DFT results

1. orthorhombic TiAuAl [Immm]: rSCAN formation energy per atom -0.51 eV/atom
2. monoclinic NaLiCdO2 [C2/m]: LDA (remark: doubtful: it includes the strain energy of another functional's geometry) formation energy per atom -1.58 eV/atom
3. A15 Zr3Sn: LDA formation energy per atom -0.44 eV/atom
4. cubic TiAuIn [F-43m]: LAK formation energy per atom -0.28 eV/atom
5. monoclinic Ag2CdSiSeTe3 [Cm]: BEEF-vdW formation energy per atom -0.20 eV/atom
6. cubic BaPt4Cd [F-43m]: SCAN+rVV10 formation energy per atom -0.56 eV/atom
7. cubic Hf3TiCN3 [Pm-3m]: SOGGA formation energy per atom -1.73 eV/atom
8. monoclinic ZrWSe4 [P2/m]: LDA formation energy per atom -0.79 eV/atom
9. tetragonal V2RuNiSn2 [I-42d]: MACE-MPA-0 (machine-learned potential) formation energy per atom -0.07 eV/atom
10. monoclinic MgHfAsP [P2/m]: PET-OMat-S (machine-learned potential) formation energy per atom -0.82 eV/atom
11. triclinic Cd2GeSiAs3P [P1]: PBEsol formation energy per atom -0.09 eV/atom
12. orthorhombic PdPtSn2 [Pmn21]: rMS-RPBEl formation energy per atom -0.58 eV/atom